{"formula": "amorphous HfO2 with 6.7 OH/nm²", "case": "tetrakis(dimethylamido)hafnium adsorbed on a full inhibitor layer of octylphosphonic acid (bound by OctPO3H2 + OH* → PC8H17O3* + H* + H2O; 5.0 per nm²), 1.19 nm² slab cell, gas phase at 10 Pa", "xc": "transition-state theory on r2SCAN+rVV10", "remark": "not checked against measurements; one patch of a glass that a learned potential made; the reference layer relaxed to a lower form; with estimated vibrations", "log10 of the equilibrium site occupancy (fraction of sites) by the intact molecule at 250 °C, neglecting reactions": -10.4}
{"formula": "bare TiN(100)", "case": "Mo(CO)6 adsorbed on a full inhibitor layer of pyridine (bound by pyridine → C5H4N* + ½ H2; 4.5 per nm²), 1.78 nm² cell", "xc": "optB88-vdW//r2SCAN+rVV10", "remark": "not checked against measurements; its electronic state is in doubt", "molecular adsorption energy (negative if bound) [eV]": -0.59}